Compound; Case; Theory; Remark; Result
interstitial hydrogen near the interface between amorphous Al2O3 and the underlying amorphous InGaZnO4; amorphous Al2O3 layer, 5.2 Å away from interface 2, bonded to 1 oxygen when the charge is +1 and to 3 aluminum when it is -1; HSE06; "one site in one model; one charge is only metastable; this method missed its lab check; includes rebonding"; "Franck–Condon (vertical) transition level from charge 0 to +1, above E_v of a-InGaZnO4 0.18 eV; E_rel (q: 0 → +1, after the vertical transition) 5.43 eV; total mass-weighted displacement, +1/0 7.4 amu^½ Å"
near-interface oxygen vacancy in a-SiO2/a-InGaZnO4, structural model 2; distance to interface 2 = 0.5 Å, in a-InGaZnO4, nearest neighbors 2 × In, 1 × Si; HSE06; "one site in one model; one charge is only metastable; the defect moves or rebonds away from this site; not converged with the cell's size; a lower structure may be missing; this method missed its lab check; includes rebonding"; "Franck–Condon (vertical) transition level from charge +1 to +2, above E_v of a-InGaZnO4 0.30 eV; total mass-weighted displacement, +2/+1 20.1 amu^½ Å"